Simulation summary

In3GaO6 [R-3], interstitial H / the study of a defect (r²SCAN, against HSE06's band edges) / defect's formation energy in mid-gap, under the growth that favours it: -0.22 eV
In7 Te10 [R32], I at an interstitial site (I_{i}) / the study of a defect (r²SCAN+rVV10, against HSE06's band edges) / defect's formation energy in mid-gap, under the growth that favours it: 1.40 eV / interstitial's formation energy in mid-gap, from its element: 0.34 eV
α-dibismuth trimolybdenum dodecaoxide, H at an interstitial site (H_{i}) / the study of a defect (r²SCAN, against HSE06's band edges) / defect's formation energy in mid-gap, under the growth that favours it: -0.16 eV
As4 Be1 Cd1 Si2 [I-4], Ti-for-Si substitution (Ti_{Si}) / the study of a defect (r²SCAN, against HSE06's band edges) / defect's formation energy in mid-gap, under the growth that favours it: 0.95 eV